compound & space group & case & functional & mean density of states in a window of roughly ±0.2 eV centred on E_F [states/eV per atom] \\
\hline
CsCl-type AuMg(110) surface & - & 20.8 Å thick layer & PBEsol & 0.302 \\
CuSe & Pmmn & sheet, 4 layers & LDA & 0.426 \\
Ir2GaPb & P-6m2 & (11-20) surface, 7.9 Å film & PW91 & 0.854 \\
Cu₂Y(100) surface & No. 74 & 8.5 Å thick layer & LDA & 0.634 \\